Calculated properties

Ge dangling bond back-bonded to three Ge atoms near the GeO2/Ge(001) interface, 1.5 Å into the Ge from interface 2, total charge -1, reaction: Ge-H → bare Ge + H in a nearby bond / HISS (remark: one path at one site in one model; the bonds that change differ from those named; not checked against measurements) / energy of the transition state relative to the neutral passivated site alone and an electron at the conduction edge of Ge 1.89 eV
ordered Mg0.5Zn0.5Se (P-4m2, #115), ruthenium at an interstitial site, alloy with an ordered atomic arrangement / DD-RSH-CAM / minimum Ru–Se interatomic distance in charge state +2 2.66 Å / minimum Ru–Zn interatomic distance in charge state +1 2.65 Å / minimum Ru–Zn interatomic distance in charge state 0 2.56 Å
a-In-Ga-O (cation ratio In:Ga = 3:1), O atom (neighbours In at 2.03 Å (which has 4 O), In at 2.11 Å (5 O), In at 2.13 Å (6 O); 3.08 Å from the defect) at an O vacancy (charge +2; the missing O was bonded to 2 In and 1 Ga; nearest metals Ga at 2.0 Å, In at 2.5 Å, In at 3.0 Å, In at 3.2 Å and Ga at 3.4 Å) / HSE06 ΔSCF on r2SCAN geometries (remark: not checked against measurements; a learned potential made the glass; includes a lasting rearrangement of the glass; without the cell's charged background, about 0.2 eV higher per unit of positive charge) / core-electron binding energy shift ΔCEBE of O 1s from the O mean in the defect-free film -0.35 eV
In2O3 in the amorphous phase, O atom (bonded to 4 In; 3.54 Å from the defect) at an O vacancy with one H 2.8 Å away (charge -1; as H on metal; the missing O was bonded to 4 In; the metals nearest to the vacant site are In at 1.8 Å, In at 2.1 Å, In at 2.1 Å, In at 2.6 Å and In at 3.7 Å) / HSE06 on r2SCAN geometries (remark: such values missed their lab check; a learned potential made the glass; it may ionize in a larger cell; metals trap two of the electrons, and in HSE06 such forms are almost never as stable as charge +1) / ¹⁷O quadrupole coupling C_Q (eQV_zz/h) 2.58 MHz